Li$_{2}$KRbS$_{2}$ (P4mm); GGA-PBEsol; computed band gap: 2.95 eV
BaSe$_{2}$S (P$\bar{4}$2$_{1}$m), uniaxial strain ∥ [100]: -1%; HISS; computed band gap: 2.33 eV
Ga$_{2}$CuAgSe$_{2}$Te$_{2}$ (C2); HISS; computed band gap: 1.67 eV
Rh$_{10}$ScZr (C2/m); HSE; computed band gap: 0.00 eV
B1 ZnO, uniaxial strain ∥ [111]: -0.5%; r2SCAN+D4; computed band gap: 1.62 eV [lab value: unstrained ZnO (hexagonal, P63mc): band gap = 3.3 eV]
GaInCuKTe$_{4}$ (I$\bar{4}$); HSE (remark: doubtful: it relaxed to a cell whose proportions differ from the given one's by over 8%); computed band gap: 1.00 eV
InMgAgSe$_{3}$ (Cm); HISS+SOC; computed band gap: 1.59 eV
In$_{6}$TiHfSc$_{4}$ (I4/mmm); HISS; computed band gap: 0.00 eV
CdPb$_{4}$Te$_{5}$ (R$\bar{3}$m); B1WC; computed band gap: 0.95 eV
LaPt3Zn2 (P6/mmm); HSEsol; computed band gap: 0.00 eV
Ge$_{3}$Si$_{5}$ (I$\bar{4}$2m); HSE12; computed band gap: 1.25 eV
ZrSn$_{2}$F$_{8}$ (C2/m); rVV10; computed band gap: 3.73 eV
Al$_{2}$ZnCuAu$_{2}$Ti$_{2}$ (P$\bar{4}$m2); HSE; computed band gap: 0.00 eV
Ag2BrCl (Cmmm); DD-r2SCANH; computed band gap: 3.59 eV
PtSe$_{6}$Br$_{2}$ (P$\bar{1}$); HSE; computed band gap: 1.84 eV
Ti3NbC (Pm-3m); HSE; computed band gap: 0.00 eV